Calculated properties

bare Ru(0001), reaction [C2F3O2]* + HfCp(NMe2)3 → NMe2* + [C2F3O2]Hf(C5H5)(NMe2)2* (HfCp(NMe2)3 = (cyclopentadienyl)tris(dimethylamido)hafnium) at a full inhibitor layer of CF3COOH (bound by CF3COOH → C2O2F3* + ½ H2; 6.3 per nm²), less one molecule per cell,, 1.57 nm² cell
functional: optB88-vdW//r2SCAN+rVV10
remark: not checked against measurements; from a constrained structure, not a true saddle
apparent barrier (transition state vs. separated reactants): 3.61 eV

a-Si3N4 with an areal density of 4.3 per nm² for NH2 and 4.3 per nm² for NH, reaction N-H* + MoO2Cl2 → N-MoO2Cl* + HCl at a full inhibitor layer of acetic acid (bound by AcOH + NH2* → C2H3O2* + NH3; 4.3 per nm²), less one molecule per cell,, surface cell area 1.16 nm²
functional: rev-vdW-DF2//r2SCAN+rVV10
remark: not checked against measurements; its edge-sharing tetrahedra may be unusually reactive; one patch of a glass that a learned potential made; the slab has a lower form
apparent barrier (transition state vs. separated reactants): 0.07 eV
ΔE‡ (from the adsorbed state): 1.14 eV
energy change of reaction from isolated reactants to adsorbed products: -0.29 eV
energy of the separated products relative to the separated reactants: 0.07 eV

amorphous SiO2 with 4.1 OH per 100 Å² of surface, reaction Ru(tmm)(CO)3 → Ru(tmm)(CO)2* + CO (Ru(tmm)(CO)3 = tricarbonyl(trimethylenemethane)ruthenium) at a full inhibitor layer of (tert-butyl)(dimethylamino)dimethylsilane (bound by SiMe2(tBu)(NMe2) + H* → SiC6H15* + C2H7N; 2.1 per nm²), less one molecule per cell,, surface cell area 1.45 nm²
functional: HSE06-D3(BJ)//r2SCAN+rVV10
remark: not checked against measurements; one patch of a glass that a learned potential made; the slab has a lower form
apparent barrier (transition state vs. separated reactants): 1.16 eV
ΔE‡ (from the adsorbed state): 1.85 eV
transition-state energy difference between the inhibited and uninhibited surfaces (inhibited − uninhibited, each at its best site): 0.22 eV
energy change of reaction from isolated reactants to adsorbed products: 0.95 eV
energy of the separated products relative to the separated reactants: 1.15 eV

amorphous Al2O3 with 7.2 OH per 100 Å² of surface, reaction O-H* + MoO2Cl2 → O-MoO2Cl* + HCl at a full inhibitor layer of 1,2-ethanedithiol (bound by ethanedithiol + OH* → C2H5S2* + H2O; 2.7 per nm²), surface cell area 1.11 nm²
functional: HSE06-D3(BJ)//r2SCAN+rVV10
remark: not checked against measurements; one patch of a glass that a learned potential made; the slab has a lower form
apparent barrier (transition state vs. separated reactants): 0.61 eV
ΔE‡ (from the adsorbed state): 1.93 eV
energy change of reaction from isolated reactants to adsorbed products: 0.30 eV
energy of the separated products relative to the separated reactants: 0.21 eV